Formula; Symmetry; System; Theory; Remark; Result
monoclinic Ni4B3; -; neutral vacant B site, 4e site (0, 0.92, 0.25), under B-rich conditions; r²SCAN; -; "unrelaxed formation energy 0.85 eV; change of net moment 0.0 μB"
Cd4TeSe3; P-43m; neutral Te vacancy, Te-rich; r²SCAN+rVV10; -; "unrelaxed formation energy 3.07 eV; change of net moment 0.0 μB"
kiddcreekite Cu6SnWS8; -; neutral vacant S site, 16e site (0.38, 0.38, 0.38), under S-rich conditions; r²SCAN; -; "unrelaxed formation energy 3.15 eV; change of net moment 0.0 μB"
Sc2O2S; P63/mmc; neutral vacant Sc site, Sc-rich; r²SCAN; -; unrelaxed formation energy 12.29 eV
ScZr6Co2; Immm; neutral Zr vacancy, site 8n at 0.31 0.2 0, Zr-rich; r²SCAN; ends as Sc on Zr's site beside a vacancy of Sc; "unrelaxed formation energy 3.13 eV; change of net moment 0.0 μB"
YOF; P21/c; neutral vacant O site, O-rich; r²SCAN; -; "unrelaxed formation energy 7.20 eV; change of net moment 0.0 μB"
MgZnSi2As4; I-4; neutral vacant Zn site, Zn-rich; r²SCAN; -; unrelaxed formation energy 3.10 eV
intermetallic CaAg; Cmcm; neutral vacant Ag site, Ag-rich; r²SCAN; -; "unrelaxed formation energy 0.82 eV; change of net moment 0.0 μB"